{"compound": "(101) surface of α-cristobalite SiO2 with a single-silanol density of 4.9 nm⁻²", "system": "C atom (bonded to 3 H and C; one of 6 alike) of intact adsorbed La(iPrCp)3, coverage = 0.61/nm2", "method": "r²SCAN+rVV10", "d(C–H) [Å]": 1.09, "d_C-C [Å]": 1.53, "z − z(top heavy atom of the adsorbate-free surface) [Å]": 5.0}